Task: estimate the PBE0-D3(BJ)//ωB97X-D3(BJ) result for the gas-phase abstraction Ni(tmeda)Cl2 + CH3 → Ni(tmeda)Cl + CH3Cl (tmeda: tetramethylethylenediamine) (remark: the same calculation in ωB97M-V missed its lab check on activation energies; spin-contaminated; a far lower saddle may exist).
Answer: activation enthalpy at 298 K relative to the separated reactants on the doublet surface 61.4 kJ mol⁻¹

Task: estimate the PW6B95-D3(BJ)//ωB97X-D3(BJ) result for the ligand redistribution Co(CH2CHCH2)(CO)3(g) + Zn(C2H5)2(g) → Co(C2H5)(CO)3(g) + Zn(CH2CHCH2)(C2H5)(g) (remark: not checked against measurements; the saddle lies below the separated products).
Answer: ΔH‡ (298 K, singlet path, vs. separated reactants) 48.0 kJ mol⁻¹